DFT results

| formula | space group | system | method | remark | result |
|---|---|---|---|---|---|
| LiSc2Pt2 | Immm, no. 71 | - | Ziman's formula (on r2SCAN's electron-phonon coupling, with PBEsol's spin-orbit correction) | - | temperature coefficient of the phonon-limited resistivity at 300 K 0.364 % per K |
| MgMn2Sb2 | P-3m1, no. 164 | (10-12) surface plane | r2SCAN meta-GGA | may be polar | γ_surf 0.7 J/m² |
| KSbP2Se6 | P21, no. 4 | - | HSE06, with r2SCAN's spin-orbit correction | - | calculated photodiode Eg 2.47 eV |
| L10 NiPt | - | - | r2SCAN+rVV10 | - | bulk modulus K 245 GPa |
| ScP5O14 | Pnma, no. 62 | - | r2SCAN, from the elastic constants | - | compressional wave speed in the polycrystal 6.10 km/s; polycrystalline shear wave velocity vs 3.40 km/s; ΘD (elastic) 476 K |
| CsLiBrCl | Cmcm, no. 63 | - | r2SCAN+rVV10 | - | bulk modulus K 19 GPa |
| YNi2Ge2 | I4/mmm, no. 139 | - | r2SCAN+rVV10 | - | density 7.42 g/cm^3; energy above the lowest-energy combination of other phases -42 meV atom⁻¹; E_coh 5.19 eV per atom; electronic DOS g(EF) 0.61 per eV per atom |
| CaLaZn10 | Pmmm, no. 47 | - | r2SCAN meta-GGA | - | density 6.60 g/cm^3; energy above the lowest-energy combination of other phases 1 meV atom⁻¹; E_coh 2.04 eV per atom; electronic DOS g(EF) 0.33 per eV per atom |
| V4Pd5 | I4/mmm, no. 139 | - | r2SCAN meta-GGA | - | bulk modulus K 165 GPa |
| TiVS3 | P21/m, no. 11 | - | r2SCAN meta-GGA | - | largest site-resolved magnetic moment 1.60 μ_B; saturation magnetisation μ_0M_s 0.00 T; absolute spin polarisation at the Fermi level 0.00 %; E(lowest non-FM order) − E(FM) -14 meV per magnetic atom |
| Zr3AlC4 | Pm-3m, no. 221 | - | r2SCAN meta-GGA | - | bulk modulus K 213 GPa |
| BaZnCl4 | Pnna | - | HSE06+D3 | - | magnetic moment per atom 0.0 μ_B/atom |